Computed values

| compound | symmetry | method | result |
|---|---|---|---|
| brownmillerite-type In₂O₅Sr₂ | - | HSE06 hybrid DFT | min[E_CB2(k) − E_CB1(k)] for k near the CBM (HSE06, up to 5 eV) 2.85 eV |
| B₄Ir₅Y₂ | No. 69 | r2SCAN meta-GGA | crystal elongation from the Wulff construction 1.03; flatness of the minimum-surface-energy crystal shape 1.06; Wulff area fraction of the main facet family 29.8 %; area-weighted mean surface energy from the Wulff construction 2.11 J/m²; energy of formation of a 5 nm nanocrystal -0.599 eV atom⁻¹; Wulff shape sphericity Ψ 0.96 |
| HLiO₃PRb | No. 5 | r²SCAN+rVV10 | theoretical band-gap energy 6.6 eV |
| AgRh₂S₄ | No. 227 | r2SCAN meta-GGA | modulus of rigidity (G) 17 GPa; modulus of elasticity in tension 49 GPa |